At the rev-vdW-DF2 level, the band of the bend of OH bonded to Si (mixed with the motion of the slab's own bonds; the higher in wavenumber of 2 such; 2 modes per cell) at the reacting site before the step O-H* + SiMe3Cl → O-SiMe2Cl* + CH4 on hydroxylated α-cristobalite SiO2(101) (single silanols, 4.9 OH/nm²) (slab model with a cell area of 1.6 nm²) (remark: not checked against measurements) shows an IR intensity per cell from the dynamic dipole normal to the surface of 27 km/mol.
According to PBEsol, the band of the bend of H bonded to two Si (the lower in wavenumber of 2 such; one mode per cell) at the reacting site after the step H* + H* → H2(g) (with both atoms from the first of two neighbouring top atoms that aren't dimerised (SiH-H and SiH-H); each site atom also has an outer H) on (2×1) phase of H-covered Si(001) (slab model with a cell area of 2.4 nm²) (remark: not checked against measurements; the product may have lower forms) has an IR intensity per cell from the dynamic dipole normal to the surface of 0.0 km/mol.
According to HSE06-D3(BJ), the band of the N-H stretch of NH bonded to two Si (6 modes per cell) on β-Si3N4(10-10) with 4.5 NH2 and 4.5 NH per nm² (1.3 nm² cell) (remark: not checked against measurements) has an IR intensity per cell from the dynamic dipole normal to the surface of 28 km/mol.